First-principles data

Q: What does ωB97X-D3(BJ) give for gaseous HfHF⁻ (doublet, anion of: fluorohydridohafnium)?
A: The zero-point energy is 0.134 eV.

Task: estimate the ωB97X-D3(BJ) result for gaseous InMe(AsH3) (name: (arsine)(methyl)indium).
Answer: zero-point energy 1.570 eV

Task: estimate the ωB97X-D3(BJ) result for gaseous InHMe2 (name: hydridodimethylindium).
Answer: zero-point energy 2.086 eV

Task: estimate the ωB97X-D3(BJ) result for gaseous Ru(OMe)3⁺ (triplet, cation of: trimethoxoruthenium).
Answer: zero-point energy 3.428 eV

Q: What does ωB97X-D3(BJ) give for gaseous RuHF⁺ (quartet, cation of: fluorohydridoruthenium)?
A: The zero-point energy is 0.223 eV.

Q: What does ωB97X-D3(BJ) give for gaseous PH2(NCO)⁻ (doublet, in loosely held pieces, anion of: (isocyanato)phosphine)?
A: The zero-point energy is 0.742 eV, the lowest harmonic frequency is 52 cm-1 and the max. harmonic vib. freq. is 2444 cm-1.

Q: What does ωB97X-D3(BJ) give for gaseous WCl3(OH)⁻ (quartet, anion of: trichloro(hydroxo)tungsten)?
A: The zero-point energy is 0.458 eV, the lowest harmonic frequency is 60 cm-1 and the max. harmonic vib. freq. is 3798 cm-1.

Q: What does ωB97X-D3(BJ) give for gaseous Ni(iPr-amd)⁺ (triplet, cation of: (N,N'-diisopropylacetamidinato)nickel)?
A: The zero-point energy is 6.673 eV.

Q: What does ωB97X-D3(BJ) give for gaseous MoHF2 (name: difluorohydridomolybdenum)?
A: The zero-point energy is 0.260 eV.

Task: estimate the ωB97X-D3(BJ) result for gaseous Co(OAc)⁻ (quartet, rearranged, anion of: (acetato)cobalt).
Answer: zero-point energy 1.364 eV, lowest harmonic frequency 58 cm-1 and max. harmonic vib. freq. 3156 cm-1

Q: What does ωB97X-D3(BJ) give for gaseous Ru(CO)2(N2) (name: dicarbonyl(dinitrogen)ruthenium)?
A: The zero-point energy is 0.671 eV, the lowest harmonic frequency is 43 cm-1 and the max. harmonic vib. freq. is 2435 cm-1.

Task: estimate the ωB97X-D3(BJ) result for gaseous Te(SH)2⁻ (doublet, anion of: bis(sulfanyl)tellurium).
Answer: zero-point energy 0.474 eV, lowest harmonic frequency 77 cm-1 and max. harmonic vib. freq. 2749 cm-1

Task: estimate the ωB97X-D3(BJ) result for gaseous C3F6⁺ (doublet, cation of: hexafluoropropene).
Answer: zero-point energy 0.955 eV

Q: What does ωB97X-D3(BJ) give for gaseous SiHFCl2⁺ (doublet, cation of: dichlorofluorosilane)?
A: The zero-point energy is 0.406 eV, the lowest harmonic frequency is 194 cm-1 and the max. harmonic vib. freq. is 2407 cm-1.

Task: estimate the ωB97X-D3(BJ) result for gaseous SnCl3(O2CH)⁺ (doublet, rearranged, cation of: trichloro(formato)tin).
Answer: zero-point energy 0.737 eV, lowest harmonic frequency 44 cm-1 and max. harmonic vib. freq. 3037 cm-1

Q: What does ωB97X-D3(BJ) give for gaseous BHCl2⁺ (doublet, cation of: dichloroborane)?
A: The zero-point energy is 0.274 eV.

Task: estimate the ωB97X-D3(BJ) result for gaseous ScF3⁻ (doublet, anion of: scandium trifluoride).
Answer: zero-point energy 0.136 eV

Task: estimate the ωB97X-D3(BJ) result for gaseous HfCl3(NCO)⁻ (doublet, anion of: trichloro(isocyanato)hafnium).
Answer: zero-point energy 0.432 eV, lowest harmonic frequency 27 cm-1 and max. harmonic vib. freq. 2321 cm-1

Q: What does ωB97X-D3(BJ) give for gaseous TaCl3(OEt)⁺ (singlet, cation of: trichloro(ethoxo)tantalum)?
A: The zero-point energy is 2.049 eV.

Task: estimate the ωB97X-D3(BJ) result for gaseous Ru(CO)4(OH2)⁻ (doublet, in loosely held pieces, anion of: aquatetracarbonylruthenium).
Answer: zero-point energy 1.483 eV

Q: What does ωB97X-D3(BJ) give for gaseous (CF3)2C=CH2⁺ (doublet, cation of: hexafluoroisobutene)?
A: The zero-point energy is 1.651 eV.

Q: What does ωB97X-D3(BJ) give for gaseous PMe2(NCO)⁻ (doublet, in loosely held pieces, anion of: (isocyanato)dimethylphosphine) (remark: the ion is at best metastable)?
A: The zero-point energy is 2.352 eV.

Task: estimate the ωB97X-D3(BJ) result for gaseous SnH2(vinyl)⁻ (singlet, anion of: dihydrido(vinyl)tin).
Answer: zero-point energy 1.423 eV, lowest harmonic frequency 98 cm-1 and max. harmonic vib. freq. 3140 cm-1

Task: estimate the ωB97X-D3(BJ) result for gaseous Al(NMe2)3⁻ (doublet, anion of: tris(dimethylamido)aluminium) (remark: the ion is at best metastable).
Answer: zero-point energy 6.637 eV